We ran r²SCAN on defect complex of an oxygen vacancy and an added hydrogen atom near the a-La2O3/a-SiO2 heterointerface (distance from interface 1 into the amorphous La2O3: 1.8 Å) (remark: one site in one model; a lower electronic state wasn't relaxed; not checked against measurements) and found that its energy to release H to an interstitial site 5.5 Å into amorphous La2O3, Fermi level at the CBM of amorphous La2O3 is 0.22 eV.